First-principles data

rev-vdW-DF2 gives single-atom C adsorbate on the Cu(111) facet a closest C(ads)–Cu(surf) contact of 1.83 Å.